Simulation summary

At the DD-r²SCANH with spin-orbit coupling level, RaTiO3 (Amm2) shows a theoretical E_gap of 4.80 eV.

At the DFT-r2SCAN level, BaLa2Fe2O7 (I4/mmm) shows a mean atomic volume of 13.4 Å^3/atom.

According to DFT-r2SCAN, the (301) surface of CaZn11 (I41/amd) has a surface energy per unit area of 1.18 J m⁻².

According to self-consistent phonons (a learned potential corrected by r²SCAN, on DFT's structure as the potential relaxed it when warm), In2TiO5 (Pnma) has a vibrational free energy at 300 K from SCPH with an r2SCAN-corrected potential of 37.5 meV atom⁻¹, a SCPH atomic volume at 300 K using an r2SCAN-corrected potential of 12.01 Å^3/atom and an anharmonicity measure σ at 300 K from SCPH with an r2SCAN-corrected potential of 0.235.

According to DFT-r2SCAN, Sm-124 (Ba2SmCu4O8) has a formation enthalpy of -1.89 eV per atom.

According to HSE06 with independent particles, at long wavelengths, Sr2AuSb (Fm-3m) has a static-limit birefringence Δn(0) at the HSE06 independent-particle level of 0.000 and a static refractive index (HSE06, independent-particle approximation) of 4.33.

According to anisotropic Eliashberg theory in r²SCAN, Mo7Tc (P4/mmm) has an anisotropic Eliashberg Tc (r2SCAN) of 11.2 K.

At the r²SCAN, from the Fermi surface level, HoWC2 (Pnma) shows an average Drude plasma frequency of 3.30 eV.